Formula	Symmetry	Method	Result
Mn2Ir6B	Fm-3m	r2SCAN meta-GGA	permittivity at 633 nm (ε1) -2.9; permittivity at 633 nm (ε2) 23
Y2PdAg	P21/m	r2SCAN meta-GGA	states at the Fermi level per eV per atom of its element (Y 4d) 0.75; states at the Fermi level per eV per atom of its element (Pd 4d) 0.088; states at the Fermi level per eV per atom of its element (Ag 4d) 0.030
BLaPRh3	No. 63	r2SCAN meta-GGA	colour CIELAB (L*) 74; colour CIELAB (a*) 0.00; colour CIELAB (b*) 2; colour CIELAB (C*) 3
Cs2PdSb2	No. 63	r2SCAN+rVV10	electrons per atom (filled shells, Cs 5p) 6.0; band centre from the valence band top (filled shells, Cs 5p) -9.32 eV; electrons per atom (filled shells, Pd 4d) 9.4; band centre from the valence band top (filled shells, Pd 4d) -2.07 eV; electrons per atom (filled shells, Sb 5s) 1.7; band centre from the valence band top (filled shells, Sb 5s) -8.54 eV
Fe2Pd6Ag	C2/m	r2SCAN meta-GGA	mean Bader charge (Fe) 0.73 e; mean Bader charge (Pd) -0.26 e; mean Bader charge (Ag) 0.12 e
BaInSi	No. 74	r2SCAN meta-GGA	elastic constant (C11) 66.2 GPa; elastic constant (C12) 31.5 GPa; elastic constant (C13) 20.9 GPa; elastic constant (C22) 82.5 GPa; elastic constant (C23) 21.5 GPa; elastic constant (C33) 94.1 GPa
SrGeIrO6	P-31c	r2SCAN meta-GGA	hole mass (in the ab plane) 4.0 m_e; hole mass (along c) 5.9 m_e
AsAuSn3	No. 12	HSE06 hybrid DFT	calculated band gap 0.00 eV
Ca2NiTiO6	R-3	r2SCAN+U	mean Bader charge (Ca) 1.61 e; mean Bader charge (Ni) 1.60 e; mean Bader charge (Ti) 2.34 e; mean Bader charge (O) -1.19 e
Co3Ir4Rh2	No. 12	r2SCAN meta-GGA	magnetisation 0.72 T; spin polarisation at Fermi level -21 %
F6K2MnNa	No. 139	HSE06 hybrid DFT	sizes of the largest moments within atomic spheres (Mn) 3.29 μB
Pt9ZnZr2	No. 123	r2SCAN meta-GGA	colour CIELAB (L*) 82; colour CIELAB (a*) -1; colour CIELAB (b*) 0.00; colour CIELAB (C*) 1